[PBEsol] SnGeSi6 in P-42m: ΔHf = 0.10 eV/atom
[SevenNet-l3i5 (machine-learned potential)] Ni₃PtSi₄ in Pm: ΔHf = -0.56 eV/atom
[PBEsol] CaMgTi2O6 in I-42m: ΔHf = -3.06 eV/atom
[PBE] W₂SnO₈ in Cmmm: ΔHf = -1.84 eV/atom
[PBEsol] Al₂FeRu in P4/mmm: ΔHf = -0.48 eV/atom
[PBE] Fe₁₆Y₄B₃C in P6̄m2: ΔHf = -0.20 eV/atom
[PBE+U] K14Fe2O9 in P1: ΔHf = -1.31 eV/atom
[PET-OMat-S (machine-learned potential)] TaLaCa₂N₄ in I4̄m2: ΔHf = -1.17 eV/atom
[PBE+U] MnSiO₃ in C2/c: ΔHf = -2.78 eV/atom; vs experiment: MnSiO3 (rhodonite, P-1): formation enthalpy = -1319 kJ/mol (298.15 K)
[r2SCAN] Ru₂BiKO₆ in P4/mmm (remark: doubtful: it includes the strain energy of another functional's geometry): ΔHf = -1.25 eV/atom
[PET-OMAD-S (machine-learned potential)] In2PAs in P213: ΔHf = -0.09 eV/atom
[PBE] rock-salt SiC in Fm3̄m (remark: doubtful: it includes the strain energy of another functional's geometry): ΔHf = 0.51 eV/atom; vs experiment: SiC (phase not stated): formation enthalpy = -65.3 kJ/mol (298 K)
[PBEsol] ordered Na₀.₅Li₀.₅MnO₂ in Pmm2: ΔHf = -1.78 eV/atom
[MACE-MPA-0 (machine-learned potential)] Li3NbO8 in I-42m: ΔHf = -1.50 eV/atom
[MACE-MPA-0 (machine-learned potential)] ordered Na₀.₅Li₀.₅LaHf₂O₆ in P1: ΔHf = -3.46 eV/atom
[PBEsol] ZrSi2C3 in P3m1: ΔHf = -0.02 eV/atom